First-principles data

GGA-PBEsol gives La/Al co-doped CaTiO₃ perovskite (4 La replacing Ca and 4 Al replacing Ti per 8 f.u.) (single SQS realization, relaxed to zero stress then held at constant strain, P1 symmetry, a ≤ b ≤ c in the pseudocubic frame, monodomain state at 0 K) (remark: the same calculation in r2SCAN+rVV10 missed its lab check; the perovskite cell's tilts and polarity may come from its cation order; the cell is polar, so this may be a frozen ferroelectric's response; r2SCAN+rVV10 overestimates undoped CaTiO3's permittivity) a mean static permittivity of 47.8, a static permittivity along a of 50.3, a static permittivity along b of 41.9 and a static permittivity along c of 51.1. r2SCAN+rVV10 with PBEsol's Born charges and ε∞ predicts that TiO₂ (anatase, 16 f.u.) with 2 of the Ti sites occupied by Sc and 1 of the O sites vacant (lowest arrangement found, stress-free, space group Pm, the ideal anatase cell's axes a ≤ b, single domain at 0 K and fixed strain) (remark: this method missed its lab check) has a mean static permittivity of 44.0, a static permittivity along a of 53.7, a static permittivity along b of 55.6 and a static permittivity along c of 22.7.